Simulation summary

Compound & Space group & System & Functional & Remark & Result \\
\hline
Sr2ZnO3 & Immm & - & DFT (r2SCAN) & - & ΔH$_{f}$ -2.38 eV per atom \\
C$_{4}$Sn$_{3}$Ti & P3m1 & - & TM & doubtful & effective mass of electrons 0.75 m_e \\
Br$_{5}$MoORb$_{2}$ & I4mm & - & MACE-MPA-0 (machine-learned potential) & doubtful: it relaxed to a cell whose proportions differ from the given one's by over 8%; without LO-TO splitting & maximum zone-center phonon frequency (no LO-TO splitting) 872 1/cm \\
Al$_{4}$CuNiRh$_{6}$ & I4/mmm & - & MACE-MPA-0 (machine-learned potential) & - & atomic volume 13.3 Å3/atom \\
AlAsGa$_{4}$N$_{4}$ & I$\bar{4}$m2 & external pressure of 20 GPa & DFT (PBEsol) & without LO-TO splitting & maximum zone-center phonon frequency (no LO-TO splitting) 753 1/cm \\
Ca$_{2}$SrZn & P4/mmm & - & hybrid DFT (HSE06) & - & θ$_{D}$ from elastic constants 209.9 K \\
TiNbC & Cm & - & HISS & - & calculated electronic band gap 0.00 eV \\
Ca2MgSe3 & P-3m1 & - & GLLB-SC & - & hole effective mass m$_{h}$* harmonically averaged over directions 0.515 m_e \\
Heusler Ag$_{2}$InLa & - & - & PET-OMAD-S (machine-learned potential) & - & wavenumber of the lowest-lying optical phonon at the Brillouin zone centre (negative if imaginary) 72.04 1/cm \\
Mg3Zn2O5 & C2/m & +1.5% biaxial strain in the (010) plane, other dimensions held & MACE-MPA-0 (machine-learned potential) & - & wavenumber of the lowest-lying optical phonon at the Brillouin zone centre (negative if imaginary) 121.1 1/cm \\
MnRh2Al3 & P4/mmm & -0.75% biaxial strain in the (001) plane & DFT (r2SCAN) & - & magnetic moment per atom 0.43 μB per atom \\
CsNaS & P6$_{3}$/mmc & - & DFT (r2SCAN) & doubtful & hole effective mass m$_{h}$* harmonically averaged over directions 0.906 m_e \\
RuTa$_{2}$W & Fm$\bar{3}$m & - & DFT (LDA) & - & ⟨v$_{F}$⟩ 4.348 10⁵ m/s \\
Ag$_{2}$Pd$_{2}$Zn & I4/mmm & - & PET-OMat-S (machine-learned potential) & - & atomic volume 15.9 Å3/atom \\
CSnYZr & P6$_{3}$mc & - & rVV10 & - & ΔH$_{f}$ -0.70 eV per atom \\
HfNi$_{3}$ & Pm$\bar{3}$m & - & revTPSS & doubtful: the average over energy may be far from the value at the Fermi level itself, and can even change the other way & electronic DOS in a window of about ±0.2 eV centered on the Fermi energy 0.499 states/eV per atom \\